Calculated properties

RPBE//rev-vdW-DF2 run on dissociation of adsorbed HCOOH into adsorbed COOH and H on Ru(0001) at an EtCp precoverage of 1.3 nm⁻², 1.59 nm² of surface per periodic cell (remark: the clean surface's cell may differ in width) finished: ETS(covered) − ETS(clean), both relative to the gas phase = 0.13 eV
RPBE//rev-vdW-DF2 run on HCOOH(ads) → COOH(ads) + H(ads) on Mo(110) at a F precoverage of 10.7 nm⁻², 1.12 nm² of surface per periodic cell (remark: the layer has a lower arrangement that the search missed; the barrier may be too high, as the path starts above the reactants' lowest state; the layer rearranges into a higher form than its reference, and a lower one may exist) finished: ETS(covered) − ETS(clean), both relative to the gas phase = 0.43 eV